Calculated properties

[r2SCAN meta-GGA] Li2Cd2O3 (space group R-3m), (01-18) surface: surface energy = 0.8 J/m²
[HSE06 hybrid DFT] Mg₂TeO₅ (space group No. 63): calculated direct band gap = 4.17 eV, calculated E_g^SOC = 4.17 eV
[r2SCAN meta-GGA] Ga₂Nb₃ (space group No. 127), (211) face: r2SCAN-calculated fluorine adsorption energy ΔE_F = -2.228 eV
[derived from a search for surface states (r2SCAN)] InYO₃ (space group No. 62) (remark: may differ on a face or cut of like energy): bulk bandgap retention at the surface with a semilocal functional = 77 %
[r2SCAN meta-GGA] SnMg₂GeP₄ (space group No. 82), (103) face: surface energy = 0.9 J/m²
[r2SCAN meta-GGA] Bi₅Pt₂ (space group No. 15): heat of formation = -0.2 eV atom⁻¹
[r2SCAN meta-GGA] Al₂Ba₃Si₂ (space group No. 71), (001) face: energy of adsorption of CO (r²SCAN meta-GGA) = -0.94 eV
[r2SCAN meta-GGA] LuMoO4 (space group C2/c), (11-1) surface: surface energy = 1.2 J/m²
[the study of adsorption in HSE06+D4 (starting from r2SCAN's structures)] ZnSnB₂O₆ (space group No. 148), (0001) face (remark: at this coverage): HSE06-D4 adsorption energy of OH = 2.25 eV
[HSE06 hybrid DFT] Rb₂MoO₈ (space group No. 14): calculated direct band gap = 3.32 eV
[RPBE] CsCl-type CoTi, (110) face: C adsorption energy (RPBE) = 1.02 eV
[r2SCAN+rVV10] monoclinic MoGd₂O₆, (110) face: surface energy = 1.1 J/m²
[r2SCAN meta-GGA] TaZrN (space group No. 129): E_surf for the lowest-energy termination of the most easily formed face = 1.48 J/m², work function Φ for the most stable facet and termination = 1.97 eV
[r2SCANh] Zn₈O₁₄AsB₂H₃ (space group No. 5): net magnetic moment μ = 0.0 μB per atom
[r2SCAN meta-GGA] Ti₄InN₃ (space group No. 194), (0001) face, slab: large: r2SCAN-calculated fluorine adsorption energy ΔE_F = -1.733 eV
[r2SCAN+U+rVV10] MoV₇Cu₈O₃₂ (space group No. 1): shear elastic modulus = 44 GPa, modulus of elasticity = 113 GPa
[r2SCAN meta-GGA] Al2Si2O7 (space group C2/c): ε_elec from r2SCAN = 2.72
[r2SCAN meta-GGA] Sn₈Zn₇CaAs₁₆ (space group No. 82): bulk elastic modulus = 59 GPa
[r2SCAN meta-GGA] CaSeO₃ (space group No. 14): temperature derivative of the energy gap near 300 K at constant lattice parameters, from r2SCAN lattice dynamics = -1.317 meV/K
[rev-vdW-DF2] TiGeTe₄ (space group No. 36): calculated VBM–CBM gap = 0.1 eV
[r2SCAN+rVV10] HfNiAl (space group P-62m): mean atomic volume = 15 Å³ per atom
[the study of doping limits (r2SCAN+rVV10, against HSE06's band edges)] Ga₈Te₁₂S₃ (space group No. 15): n-type doping limit below the CBM = 0.43 eV, VBM-referenced Fermi energy at the hole-doping limit = -0.08 eV
[r2SCAN meta-GGA] WMg₃O₆ (space group No. 14), (001) face: surface energy = 1.3 J/m²
[r2SCAN meta-GGA] TaHfAs (space group No. 62): net magnetic moment μ = 0.0 μB per atom